Simulation summary

Within rev-vdW-DF2, MoH$_2$(ads) on Mo$_5$Si$_3$(110) with Si termination (remark: this method missed its lab check) is found to have a ΔE$_f$ vs. Mo(s) and H$_2$(g) of 0.53 eV. Within rev-vdW-DF2, the reaction Rh(acac)(CO)2* → Rh(CO)2* + acac* on Rh(111) precovered with 10.2 Si per nm² (1.57 nm² cell, acac: acetylacetonate) (remark: this method missed its lab check on clean surfaces' barriers) is found to have a forward activation barrier from the adsorbed reactant of 0.27 eV and a TS energy vs. gas-phase reactant of -2.72 eV. Slip by 1/3[1$\bar{1}$00] on the (0001) plane in ZnO (zinc oxide) (No. 186) (in the glide set, under 3% compressive strain along the plane's normal, counting the work against that constant stress) was studied in r2SCAN meta-GGA, where its modulus of the Burgers vector for this slip equals 1.868 Å. oxygen vacancy in amorphous InGaZnO$_4$ (cooling rate 3 K/ps) (168-atom sample no. 6) was studied in HSE06 hybrid DFT (remark: a learned potential made the glass; not checked against measurements), where its minimax barrier for long-range diffusion starting at the lowest-energy site, charge state +2 equals 1.50 eV. Within r2SCAN with half a core hole, an O atom (of a hydroxyl; neighbours Zn at 1.97 Å (which has 4 O), Zn at 2.02 Å (4 O), In at 2.24 Å (6 O); H at 1.006 Å; 1.01 Å from the defect) at interstitial H (charge +1; as a hydroxyl; nearest metals Zn at 2.2 Å, Ga at 2.4 Å, Zn at 2.4 Å, In at 2.6 Å and In at 2.8 Å) in amorphous multicomponent oxide with In, Ga and Zn cations in a mole ratio of 2:1:1 (remark: such values missed their lab check; a learned potential made the glass) is found to have an O K-edge NEXAFS onset shift referenced to the same atom without the defect of 2.36 eV and a ΔE$_{centroid}$ (O K-edge XAS, relative to the same atom without the defect) of 1.54 eV. a proton bound to O at the 180° domain wall on (11-20) in R3c LiNbO3 (the Y wall, charge +1, defect at (0.875, 0.25, 0.625) of the non-polar parent's rhombohedral cell, one defect per 82 Å² of wall) was studied in LDA on r2SCAN+rVV10 geometries (remark: not checked against measurements), where its ΔE‡ for motion of the undefected domain wall, same area of wall equals 0.141 eV. a Pca2_1 HfO$_2$ (001) slab in vacuum (6 cation layers) (polar axis c, with 1 HF taken up on each face per 26 Å² cell, faces named by its polarization as cut) was studied in r2SCAN+rVV10 (remark: not checked against measurements; the film left that phase as it relaxed, and what it became depends on the search; sensitive to the arrangement of H; the k-mesh can miss a band edge), where its IP of the P+ surface equals 7.30 eV, its IP on the negative side of the polarization equals 6.21 eV, its E$_{ea}$ (positively polarised face) equals 3.05 eV, its electron affinity χ of the negatively poled surface equals 1.96 eV and its calculated energy band gap (counting any surface states) equals 4.25 eV. The (110) facet of ZrAl$_3$ (zirconium trialuminide) (No. 139) (outer planes as cut: Al4/Al2Zr2/Al4/Al2Zr2 at depths of 0.0/1.4/2.8/4.3 Å, axes: 4.0 × 4.0 × 17.3 Å) was studied in r2SCAN+rVV10//rev-vdW-DF2 (remark: not checked against measurements), where its work function Φ equals 4.18 eV. Experiment gives ZrAl3 (phase not stated) a work function of 3.31 eV (1400 K, approximate). Within DFT (PBEsol), polar o-Hf$_{0.5}$Zr$_{0.5}$O$_2$ with 6.25% of the cations replaced by Y and 1.56% of the O sites left vacant as compensation ((111) film at 0% biaxial strain, one quasi-random Hf15Zr15Y2O63 cell) (remark: not checked against measurements) is found to have a lattice parameter a of 5.247 Å, a b-axis length of 5.052 Å and a unit-cell parameter c of 5.091 Å. single Ti atom on unsupported graphene with a six-carbon hole (one ring) functionalized with F, one per rim atom on all 6 rim atoms was studied in rev-vdW-DF2 on r2SCAN+rVV10 geometries (remark: the same calculation in r2SCAN+rVV10 missed its lab check), where its relative energy of the permeation transition state (reference: isolated atom) equals -1.71 eV and its energy at the top of the pass-through path measured from the adatom state on the pristine monolayer equals 0.05 eV. Within ωB97M-V//ωB97X-D3(BJ), the gas-phase dissociative electron attachment e⁻ + CoCl2(NHMe2) → CoCl(NHMe2)⁻ (as loosely held pieces) + Cl (remark: not checked against measurements) is found to have an E$_{th}$ (thermochemical, 0 K) of 3.77 eV. Within r2SCAN+rVV10, the reaction Hf-O + NH3 → Hf-NH2 + H-O of one molecule with one Hf-O bond in amorphous HfSiO4 (at one 1.97 Å bond picked for a low transition state and for a low product, with the attacked Hf bonded to 6 O, and the leaving O to 2 Hf at an angle of 107° to the bond) (remark: this method missed its lab check on reaction energies; a learned potential made the glass; other bonds change too; the search is unsure in glasses with a metal; the attacked bond doesn't fully break) is found to have a reaction free energy (25 °C, 1 bar of each gas) of -0.56 eV, a reaction free energy (400 °C, 1 bar of each gas) of 0.06 eV and a reaction free energy (900 °C, 1 bar of each gas) of 0.83 eV. a two-atom system of uncharged Re and Au in free space (lowest electronic state found, spin-unrestricted) was studied in scalar-relativistic CCSD(T) (remark: unlike r2SCAN's), where its 2M_S at R = 1.1 Å equals 2, its 2M_S at R = 1.4 Å equals 0.00 and its 2M_S at R = 1.5 Å equals 0.00. tetragonal (P42/nmc) ZrO2 with Gd on 3.12% of the cation sites, Sc on 3.12% of the cation sites and compensating vacancies on 1.56% of the O sites (stress-free, one quasi-random Zr30GdScO63 cell) was studied in DFT (PBEsol) (remark: not checked against measurements), where its shortest cell edge in the pseudocubic setting equals 5.079 Å, its intermediate pseudocubic lattice constant equals 5.079 Å and its largest pseudocubic lattice parameter equals 5.166 Å. HfCl4 adsorbed on a full inhibitor layer of trimethoxy(propyl)silane (bound by Si(nPr)(OMe)3 → SiC5H13O2* + CH2O* + ½ H2; 2.0 per nm²) on clean W(110) (1.48 nm² cell, gas at 10 Pa) was studied in transition-state theory on r2SCAN+rVV10 (remark: not checked against measurements; with estimated vibrations), where its base-10 logarithm of the equilibrium fractional coverage of the intact adsorbate at 250 °C, without reactions equals 0.0. Within PBEsol on r2SCAN+rVV10 geometries, an orthorhombic (Pca2_1) Hf$_{0.5}$Zr$_{0.5}$O$_2$(001) ferroelectric capacitor with Mo(110) electrodes at zero bias (8 cation planes thick, ordered alloy, bcc Mo strained to fit the film, abrupt single-domain model, polarization counted from cubic fluorite, with 1 O removed for each outermost cation at its top interface, polarized toward the top interface) (remark: not checked against measurements; includes any change in the interface's reconstruction) is found to have an energy of the oxygen-poor interface relative to the stoichiometric one (uncorrected, chemical potential set by O$_2$ at 0 K) of 4.50 eV per O removed. Ca+Si co-substituted rocksalt AlN (cation-site fractions: 4.17% Ca, 4.17% Si) (stress-free, one quasi-random Al44Ca2Si2N48 cell) was studied in r2SCAN meta-GGA (remark: not checked against measurements), where its lattice parameter a equals 4.073 Å. Within PBEsol on HSE06 geometries, a vacancy on the lanthanum sublattice (VLa) in hexagonal lanthanum oxide (charge -2, spin 1/2, about Cs symmetry, nucleus: La with 8 O at 2.34 to 2.88 Å, 2.75 Å from the atom with the most spin) (remark: this charge is never the stable one; the state is in doubt; the isotropic part lacks core polarization) is found to have a ¹³⁹La Fermi contact hyperfine coupling of -16.3 MHz and an axial component T of the ¹³⁹La A-tensor (A∥ = a$_{iso}$ + 2T) of -1.00 MHz. Within PBE0-D3(BJ)//ωB97X-D3(BJ), the gas-phase dissociation Co(CO)2(NO)(CNMe) → Co(CO)2(NO) + CNMe (CNMe: methyl isocyanide) (remark: not checked against measurements) is found to have a bond dissociation energy at 0 K of 1.61 eV. A cadmium-on-copper substitution (CdCu) in theta-copper dialuminide was studied in r2SCAN meta-GGA (remark: not checked against measurements), where its algebraically smallest eigenvalue of P$_{ij}$, the elastic dipole tensor (positive if the crystal expands) equals 9.3 eV, its intermediate principal elastic dipole component (sign convention: positive = expansive) equals 9.3 eV and its largest eigenvalue of the defect force-dipole tensor (positive when the defect expands the lattice) equals 11.8 eV. Ru(CH3C(O)CHC(CH2)O)(acac)(CO)2 adsorbed on Ru(0001) precovered with 15.7 Si per nm² (1.59 nm² cell, acac: acetylacetonate) was studied in rev-vdW-DF2 (remark: an adsorbed state may be short-lived; the search may have missed a lower arrangement of the layer), where its length of the longest Ru-C bond within the adsorbed species equals 1.90 Å. Ni_S point defect in suspended monolayer 2H-WS$_2$ was studied in r2SCAN+rVV10, where its stable defect charge q (E$_F$ = midgap) equals 0.00 e. Within HSE06 hybrid DFT, Fe_Mo with an adjacent S vacancy in freestanding single-layer 2H-MoS$_2$ (remark: the spin is unsure; may be a broken-symmetry spin state; such sites, shapes and spins missed their lab check) is found to have a M$_{tot}$ (spin only, q = -1) of 1 μ_B. Within HSE06 on r2SCAN geometries, a Zn atom (bonded to 4 O; to 3 O without the defect; 3.00 Å from the defect) at an O vacancy (charge +2; the missing O was bonded to 1 Ga and 2 Zn; nearest metals Ga at 1.8 Å, Zn at 2.6 Å, Zn at 3.0 Å, Zn at 3.3 Å and Zn at 3.5 Å) in amorphous multicomponent oxide with In, Ga and Zn cations in a mole ratio of 1:3:6 (remark: such values missed their lab check; a learned potential made the glass; includes a lasting rearrangement of the glass) is found to have a ⁶⁷Zn NQCC (C_Q) of 21.7 MHz.